First-principles data

formula & space group & case & functional & remark & result \\
\hline
H-terminated Si0.5Ge0.5(100)-(2×1) (one H per dimer atom) & - & reaction Ge-H* + Ru(tmm)(CO)3 → Ge-Ru(CO)3(tmm·H)* (Ru(tmm)(CO)3 = tricarbonyl(trimethylenemethane)ruthenium), 1.22 nm² supercell & r2SCAN+rVV10 & this method missed its lab check on barriers; from a constrained structure, not a true saddle; one random arrangement of the alloy & activation barrier from the adsorbed state 1.31 eV; TS energy relative to separated reactants 0.89 eV \\
gaseous BaMe & - & name: methylbarium & CCSD(T)//ωB97X-D3(BJ) & not checked against measurements & ionization energy without geometry relaxation 4.69 eV; ionization energy (adiabatic) 4.67 eV; vertical electron affinity 0.84 eV; adiabatic electron affinity (AEA) 0.87 eV; VDE of the anion 0.86 eV \\
gas-phase reaction ZnH(NHtBu) → ZnH + NHtBu & - & - & ωB97M-V//PBE0-D3(BJ) & not checked against measurements & reaction enthalpy for bond cleavage at 298 K 329.5 kJ mol⁻¹; ΔG (298 K, 1 bar) 283 kJ mol⁻¹; ΔG (500 K, 1 bar) 250 kJ mol⁻¹; ΔG (700 K, 1 bar) 217 kJ mol⁻¹ \\
the gas-phase ligand exchange Al(CH3)2Cl + Zn(C2H5)2 → Al(C2H5)(CH3)Cl + Zn(C2H5)(CH3) & - & - & ωB97X-D3(BJ) & - & r_Al–C (new bond in product 1) 1.94 Å; Mayer bond order of the new Al-C bond in the first product 1.05; q_Hirshfeld(Al) in product 1 0.57 e; r_Zn–C (new bond in product 2) 1.94 Å; Mayer bond index for the Zn-C bond formed in the second product 1.01; q_Hirshfeld(Zn) in product 2 0.48 e \\
OH,H-co-terminated Si(100)-(2×1), one OH and one H per dimer, with same-side placement of every OH in the row & - & etch step (*Si)2(*SiH)Si(OH) + H2O(g) → (*Si)2Si(OH)2 + *SiH2 (H2O breaking the Si-Si dimer bond), 1.18 nm² surface cell & transition-state theory on RPBE//r2SCAN+rVV10 & r2SCAN+rVV10 missed its lab check on barriers & lg(r/s⁻¹) per free surface site at 25 °C, starting from the gas at a pressure of 1 Torr -22.7; lg(r/s⁻¹) per free surface site at 250 °C, starting from the gas at a pressure of 1 Torr -12.3; lg(r/s⁻¹) per free surface site at 600 °C, starting from the gas at a pressure of 1 Torr -6.7; log10 of the surface reaction rate constant in s⁻¹ at 25 °C, from the adsorbed state -16.3; log10 of the surface reaction rate constant in s⁻¹ at 250 °C, from the adsorbed state -4.2 \\
AlN(10-10), with one OH on each top Al and one H on each top N, after replacing 4.3 OH per nm² by F & - & reaction OH(surface) + HF(g) → F(surface) + H2O(g), 0.93 nm² surface cell & HSE06//r2SCAN+rVV10 & not checked against measurements; the starting surface has a lower form & cumulative average reaction energy up to this coverage, starting from zero -0.48 eV; average reaction energy from 2.2 per nm² to this coverage -0.48 eV \\
bare rutile TiO2(110) & - & reaction Ti(acac)4* + 4 H* (on O) → Ti vacancy holding 4 H + Ti(acac)4(g) at a top Ti atom (originally bonded to 5 O), 1.15 nm² cell & rev-vdW-DF2//r2SCAN+rVV10 & not checked against measurements; a state may be metastable; crowded by its periodic images; sensitive to the slab's thickness & etch product desorption energy 2.41 eV \\
HfO2/SiO2 on Si(001) (model 2) & - & Si dangling bond (backed by three Si) (charge +1; 1.1 Å into the Si from the Si/SiO2 interface at the channel's upper face; nearest its centre are Si at 0.0 Å, Si at 2.3 Å and Si at 2.3 Å) in a stack & PBEsol on HSE06 geometries & atoms' shifts narrowly missed their lab check; one small model of the interface & Si 2p ΔBE due to the defect (initial state, single atom, r = 4.2 Å from the defect centre) 0.26 eV; defect-induced Si 2p core-level binding energy shift (initial-state approximation, mean of 2 atoms at 4.3 Å from the defect centre) 0.17 eV; O 1s ΔBE due to the defect (initial state, single atom, r = 4.3 Å from the defect centre) 0.17 eV \\
formation of neutral [PbF(OH)(H2O)2] and H⁺ from the [PbF(H2O)3]⁺ cation in water & - & - & r2SCAN-D4/SMD//B3LYP-D4 with 12 explicit outer waters & the same calculation in ωB97M-V/SMD missed its lab check; the method's mean absolute error on like measurements is 2.6 log units & dissociation constant (pKa, 25 °C) 3.6 \\
gaseous V(NEtMe)4⁺ & - & singlet, cation of: tetrakis(ethylmethylamido)vanadium & ωB97X-D3(BJ) & - & zero-point energy E_ZP 12.188 eV \\
gaseous W(O)H & - & name: hydridooxotungsten & ωB97M-V//ωB97X-D3(BJ) & - & W 6s AO contribution to the excess-electron MO (optimized anion) 54 %; W 5d AO contribution to the excess-electron MO (optimized anion) 32 %; fraction of the relaxed anion's excess-electron orbital outside the occupied free-atom shells 9 %; √⟨r²⟩ of the excess-electron orbital at the anion's equilibrium structure 2.0 Å \\
2H-WSe2 & P63/mmc & Co on W's site, with the pure elements as reservoirs & rev-vdW-DF2 with HSE06 band edges & not checked against measurements & formation energy with the Fermi level at midgap 2.95 eV; most stable charge state with the Fermi level at midgap 0.00 e \\
tetragonal (P42/nmc) ZrO2 with Lu on 6.25% of the cation sites and compensating vacancies on 1.56% of the O sites & - & stress-free, one quasi-random Zr30Lu2O63 cell & r2SCAN+rVV10 & this method missed its lab check & direction-averaged clamped-strain static permittivity 40.9; minimum principal value of the static relative permittivity tensor at fixed strain 20.4; middle eigenvalue of the static dielectric tensor at fixed strain 50.8; highest principal static relative permittivity at constant strain 51.5 \\
C2H5 on Al-terminated Al3Ti(110) & - & - & rev-vdW-DF2 & - & sum of net atomic Bader charges over the adsorbate -0.70 e; ΔΦ_ads at an area of 1.4 nm² per adsorbate 0.05 eV; highest harmonic vibrational frequency of the adsorbate 2973 1/cm \\
Ir3Zr5 & P6_3/mcm, no. 193 & structure optimized with r2SCAN & r2SCAN + SOC + Boltzmann transport with a constant mean free path & not checked against measurements & transverse orbital magnetoresistance ratio averaged over three axes for field times mean free path of 100 T nm 3.9 %; transverse orbital magnetoresistance ratio averaged over three axes for field times mean free path of 1000 T nm 85 %; orbital contribution to the longitudinal magnetoresistance at Bλ = 100 T nm, averaged over x, y and z 1.7 %; orbital contribution to the longitudinal magnetoresistance at Bλ = 1000 T nm, averaged over x, y and z 26 % \\
neutral complex [RuF2(H2O)4] in water & - & octahedral, S = 0 & ωB97M-V/SMD//B3LYP-D4 with 12 explicit outer waters & - & total IAO charge on the outer water molecules 0.04 e \\